Mn2RuAg (P4/mmm)
functional: r2SCAN
shear modulus: 63 GPa
Young's modulus: 162 GPa

RbBaTa2Nb3O9 (P4mm, tetragonal)
functional: r2SCAN
shear modulus: 119 GPa
Young's modulus: 296 GPa

ordered In0.125Ga0.875As (F-43m, cubic)
functional: r2SCAN+rVV10
shear modulus: 44 GPa
Young's modulus: 110 GPa

ScGa2 (Imma, orthorhombic)
functional: r2SCAN
shear modulus: 55 GPa
Young's modulus: 137 GPa

IrSiAs (Pmn21)
functional: r2SCAN
shear modulus: 120 GPa
Young's modulus: 295 GPa

Ba3Al12S20 (Pm, monoclinic)
functional: r2SCAN
shear modulus: 22 GPa
Young's modulus: 54 GPa

Zn8Ti12N9 (P-3)
functional: r2SCAN
shear modulus: 80 GPa
Young's modulus: 204 GPa

Ti15Ga5Sn4 (Ima2, orthorhombic)
functional: r2SCAN
shear modulus: 68 GPa
Young's modulus: 171 GPa

osmium ditelluride (OsTe2) (Pa-3, cubic)
functional: r2SCAN+rVV10
shear modulus: 101 GPa
Young's modulus: 245 GPa

Sn3WO6 (C2/c)
functional: PBEsol
shear modulus: 15 GPa
Young's modulus: 38 GPa

Fe6GaGe (Fm-3m, cubic)
functional: r2SCAN
shear modulus: 69 GPa
Young's modulus: 180 GPa

RbSbO2 (C2/c, monoclinic)
functional: r2SCAN
shear modulus: 15 GPa
Young's modulus: 39 GPa